Within DFT-r2SCAN, CaMgS2O8 (space group P-3m1, No. 164) (remark: has imaginary modes) is found to have an ion-clamped dielectric constant of 2.49, an index of refraction (n) of 1.58, a birefringence Δn of 0.035, a reflectivity below the band gap of 0.050, a high-frequency polarizability α∞ of 11.7 Å³ per formula unit and a highest infrared-active longitudinal optical mode frequency of 1251 1/cm.
MoYB4 (space group Pbam, No. 55) was studied in DFT-r2SCAN, where its ion-clamped dielectric constant equals 30.1, its ionic permittivity equals 5.85, its index of refraction (n) equals 5.48, its birefringence Δn equals 0.456, its reflectivity below the band gap equals 0.478 and its high-frequency polarizability α∞ equals 13.7 Å³ per formula unit.
Fe2Rb4S5 (space group P-1, No. 2) was studied in DFT-HSE06, where its ion-clamped dielectric constant equals 3.96, its index of refraction (n) equals 1.99, its birefringence Δn equals 0.294, its reflectivity below the band gap equals 0.110 and its high-frequency polarizability α∞ equals 36.8 Å³ per formula unit.
Within r2SCAN and r2SCAN+rVV10, PtO2 (space group P63mc, No. 186) is found to have an ion-clamped dielectric constant of 7.60, an ionic permittivity of 2.26, an index of refraction (n) of 2.76, a birefringence Δn of 1.209, a reflectivity below the band gap of 0.219 and a high-frequency polarizability α∞ of 5.70 Å³ per formula unit.
Within DFT-HSE06, ScHoS3 (space group Pnma, No. 62) is found to have an ion-clamped dielectric constant of 6.72, an index of refraction (n) of 2.59, a birefringence Δn of 0.073, a reflectivity below the band gap of 0.197 and a high-frequency polarizability α∞ of 16.5 Å³ per formula unit.
Sr3P4 (space group Fdd2) was studied in r2SCAN and r2SCAN+rVV10, where its ion-clamped dielectric constant equals 8.33, its ionic permittivity equals 5.97, its index of refraction (n) equals 2.89, its birefringence Δn equals 0.392, its reflectivity below the band gap equals 0.236 and its high-frequency polarizability α∞ equals 30.5 Å³ per formula unit.
Pr2SiO4Te (space group Pbcm, No. 57) was studied in DFT-HSE06, where its ion-clamped dielectric constant equals 5.35, its index of refraction (n) equals 2.31, its birefringence Δn equals 0.039, its reflectivity below the band gap equals 0.157 and its high-frequency polarizability α∞ equals 18.5 Å³ per formula unit.
BaNaBO3 (space group C2/m, No. 12) was studied in DFT-HSE06, where its ion-clamped dielectric constant equals 2.87, its index of refraction (n) equals 1.69, its birefringence Δn equals 0.049, its reflectivity below the band gap equals 0.066 and its high-frequency polarizability α∞ equals 7.42 Å³ per formula unit.